Formula, Symmetry, Case, Method, Result
Ag2NaAsO4, "I-42m, tetragonal", "(100) facet, 7.4 Å thick film", r²SCAN, surface formation energy 0.8 J/m²
Cu2SrSe2, "P-3m1, trigonal", "(11-20) facet, 8.2 Å thick film", HISS+SOC, theoretical Eg^dir 2.253 eV
TiCrAgS4, "I2_12_12_1, orthorhombic", -, N12, largest atomic spin magnetic moment 2.695 μ_B
Ir9Ti2Sc, "P4/mmm, tetragonal", -, r²SCAN, electronic DOS in a window of about ±0.4 eV centered on the Fermi energy 0.808 states/eV per atom